First-principles data

[GGA-PBEsol] Co2PtSi2(1 0 0) surface (space group P4/mbm, no. 127), 16.5 Å film (remark: doubtful: a missing or small moment may come from starting with too little spin, or none): average DOS within approximately ±0.2 eV of the Fermi level = 0.708 states/eV per atom
[BEEF-vdW] WIr3(0 0 1) surface (space group Pmmn, no. 59), 9.6 Å film: average DOS within approximately ±0.2 eV of the Fermi level = 1.037 states/eV per atom
[r²SCAN+SOC] Y4CTe2 (space group C2/m, no. 12) (remark: doubtful: the average over energy may be far from the value at the Fermi level itself, and can even change the other way): average DOS within approximately ±0.2 eV of the Fermi level = 0.522 states/eV per atom
[LDA] SrNiCuSi(11-20) surface (space group R3m, no. 160), 10.1 Å film: average DOS within approximately ±0.2 eV of the Fermi level = 0.652 states/eV per atom
[rVV10] SrRhZn, (100) film, about 9 Å thick (on the ordered crystal's own axes), with Cu for the outermost Rh (remark: doubtful): average DOS within approximately ±0.2 eV of the Fermi level = 0.658 states/eV per atom
[PBEsol+SOC] CoPdSi (space group P4/nmm), (100) surface, 3.5 Å film: average DOS within approximately ±0.2 eV of the Fermi level = 1.191 states/eV per atom, largest atomic spin magnetic moment = 1.103 μB, largest orbital moment magnitude on any atom = 0.104 μB
[r²SCAN] CoIn2, slab cut parallel to the (101) plane, about 8 Å thick, with Ni for the outermost Co (remark: doubtful: the cells may be in different spin or electronic states, so their differences needn't come from the stated change): average DOS within approximately ±0.2 eV of the Fermi level = 0.682 states/eV per atom
[r²SCAN+SOC] Pt2GaSi (space group P21/m): average DOS within approximately ±0.2 eV of the Fermi level = 0.207 states/eV per atom
[vdW-DF-cx] YScCu2 (space group P4/mmm, no. 123): average DOS within approximately ±0.2 eV of the Fermi level = 0.649 states/eV per atom, mean carrier speed at the Fermi energy = 4.363 10⁵ m/s
[GGA-PBEsol] HfPt2Si2 (space group I4/mmm), (100) surface, 7.9 Å film: average DOS within approximately ±0.2 eV of the Fermi level = 0.566 states/eV per atom
[rev-vdW-DF2] VCr5(0 1 0) surface (space group Cmmm, no. 65), 6.0 Å film: average DOS within approximately ±0.2 eV of the Fermi level = 1.288 states/eV per atom
[GGA-PBEsol] Ag3SeF2(0 1 0) surface (space group Immm, no. 71), 10.3 Å film: average DOS within approximately ±0.2 eV of the Fermi level = 0.249 states/eV per atom